Within DD-r2SCANH with spin-orbit coupling, LuO8Rb5 in I-4 is found to have a theoretical energy gap of 6.46 eV.

Within r2SCAN meta-GGA, Al2MnNi3 in P-3m1 is found to have a theoretical energy gap of 0.00 eV.

Nb5Te4 in I4/m was studied in DFT (PBE), where its theoretical energy gap equals 0.00 eV.

Br3CsMg in Pm-3m was studied in DD-r2SCANH with spin-orbit coupling, where its theoretical energy gap equals 5.43 eV.